DFT results

rev-vdW-DF2 run on trigonal ZrMoSeSTe2 [No. 156] finished: electronic density of states near the Fermi level (within about 0.2 eV) = 0.523 states/eV per atom
RPBE run on IrPtNi2Si4 [Pm], +2.4% biaxial strain in the (100) plane, other dimensions held finished: electronic density of states near the Fermi level (within about 0.2 eV) = 0.330 states/eV per atom
LAK run on orthorhombic TiVN2 [No. 25], biaxially strained by -1% in the (010) plane finished: electronic density of states near the Fermi level (within about 0.2 eV) = 0.745 states/eV per atom, Fermi-surface average of v_F = 2.184 10⁵ m/s, energy relative to the unstrained structure = 4.165 meV atom⁻¹, average in-plane normal stress (+ tensile, − compressive) = -7.443 GPa
PBE+D3(BJ) run on TiS2 [P-3m1] finished: electronic density of states near the Fermi level (within about 0.2 eV) = 0.178 states/eV per atom, Fermi-surface average of v_F = 3.330 10⁵ m/s, G_VRH = 35.33 GPa, E_VRH = 84.23 GPa, second-order elastic constant C11 = 147.2 GPa, second-order elastic constant C12 = 28.47 GPa
PBEsol run on monoclinic Ag2Ni3Sn2 [No. 12], biaxially strained by -3.6% in the (001) plane finished: electronic density of states near the Fermi level (within about 0.2 eV) = 0.605 states/eV per atom, energy relative to the unstrained structure = 12.80 meV atom⁻¹, average in-plane normal stress (+ tensile, − compressive) = -2.804 GPa
r2SCAN run on orthorhombic HfTaSi4 [No. 38], in the TiTaSi4 lattice finished: electronic density of states near the Fermi level (within about 0.2 eV) = 0.361 states/eV per atom
GFN1-xTB (tight binding) run on trigonal ordered Sn0.5Si1.5GeC [No. 156] finished: electronic density of states near the Fermi level (within about 0.2 eV) = 0.112 states/eV per atom
LDA run on cubic Mg3CuO4 [No. 221], biaxially strained by -1% in the (001) plane finished: electronic density of states near the Fermi level (within about 0.2 eV) = 0.167 states/eV per atom